We ran r²SCAN+rVV10 on a randomly substituted solid solution of Bi0.75Sb0.25Te in P-3m1 and found that its volume is 34.4 Å³/atom. We ran r²SCAN+rVV10 on a randomly substituted solid solution of Sb1.5Bi0.5S3 in Pnma and found that its volume is 24.9 Å³/atom.